DFT results

CaMn₂O₄ (No. 15) by HSEsol → net magnetic moment μ 0.00 μ_B/atom
La₂FeSiO₆ (No. 2) by DFT-r2SCAN (remark: not the ground state) → net magnetic moment μ 0.40 μ_B/atom